Simulation summary

According to v2-sregTM, HfTi4S4Se6 (P3m1) (-1.2% uniaxial strain along [1-100]) has an electronic DOS in a window of about ±0.4 eV centered on the Fermi energy of 0.312 states/eV per atom.
According to rVV10, the Ta-Pd-Pt compound Ta10PdPt (C2/m, monoclinic) has an electronic DOS in a window of about ±0.4 eV centered on the Fermi energy of 0.875 states/eV per atom.
According to HISS, CdNS3 (R-3, rhombohedral) has an electronic DOS in a window of about ±0.4 eV centered on the Fermi energy of 0.128 states/eV per atom.
At the DFT-LDA level, the Mo-Co-Rh-Ga compound MoCo4Rh2Ga (P4/mmm, tetragonal) shows an electronic DOS in a window of about ±0.4 eV centered on the Fermi energy of 1.172 states/eV per atom.
According to DFT (PBEsol), the Ta-Ni-Al compound Ta2NiAl3 (P63/mmc, hexagonal) (at 20 GPa) has an electronic DOS in a window of about ±0.4 eV centered on the Fermi energy of 0.396 states/eV per atom.
At the DFT-LDA level, In7N3Sb4 (R3, rhombohedral) shows an electronic DOS in a window of about ±0.4 eV centered on the Fermi energy of 0.210 states/eV per atom.
According to GFN1-xTB (tight binding), ordered ZrSe0.25S0.75 (I4mm, tetragonal) has an electronic DOS in a window of about ±0.4 eV centered on the Fermi energy of 3.438 states/eV per atom and a maximum zone-centre vibrational frequency of the computational cell of 211.7 cm⁻¹.
According to HSE06 hybrid DFT, barium copper chromium arsenide (BaCuCrAs2) (I-4m2, tetragonal) has an electronic DOS in a window of about ±0.4 eV centered on the Fermi energy of 0.279 states/eV per atom, a spin polarization P close to the Fermi level of 90.51 % and a maximum site-projected spin moment of 3.482 μB.
According to N12-SX, the Mg-Sc-Cu compound MgScCu4 (F-43m, cubic) has an electronic DOS in a window of about ±0.4 eV centered on the Fermi energy of 0.372 states/eV per atom.
At the revTPSS level, rubidium silver magnesium antimonide (RbAg3Mg4Sb4) (I4mm, tetragonal) shows an electronic DOS in a window of about ±0.4 eV centered on the Fermi energy of 0.219 states/eV per atom.
At the DFT-LDA level, the Ti-Ni compound TiNi3 (Fmmm, orthorhombic) shows an electronic DOS in a window of about ±0.4 eV centered on the Fermi energy of 0.972 states/eV per atom.
At the HSE06 hybrid DFT level, the Cd-Mg-Sn compound CdMgSn (P4/nmm, tetragonal) (on the lattice of CdMnSn) shows an electronic DOS in a window of about ±0.4 eV centered on the Fermi energy of 0.321 states/eV per atom.
According to DFT (PBEsol), the Nb-Mn-Co-Pd compound Nb6Mn4CoPd (I4/mmm, tetragonal) has an electronic DOS in a window of about ±0.4 eV centered on the Fermi energy of 0.808 states/eV per atom, a spin polarization P close to the Fermi level of -0.53 %, a shear modulus (VRH average) of 69.55 GPa, a Hill-averaged Young's modulus of 188.9 GPa, a C11 of 291.1 GPa and a C12 of 190.6 GPa.
At the HSE06 hybrid DFT level, BiGaIn5P5 (Pmm2, orthorhombic) shows an electronic DOS in a window of about ±0.4 eV centered on the Fermi energy of 0.046 states/eV per atom.
At the HSE12 level, the V-Ni-Pt compound V10NiPt (P-1, triclinic) shows an electronic DOS in a window of about ±0.4 eV centered on the Fermi energy of 0.544 states/eV per atom.
According to DFT (PBEsol), Mg3Y6Al2In (Immm) (+3% shear strain between [010] and [001]) has an electronic DOS in a window of about ±0.4 eV centered on the Fermi energy of 0.633 states/eV per atom, a strain energy of 4.234 meV/atom and a shear stress component of 1.824 GPa.